| formula | space group | theory | calculated band gap Eg [eV] |
|---|---|---|---|
| RbK2VO4 | Ccc2 | HSE | 5.5 |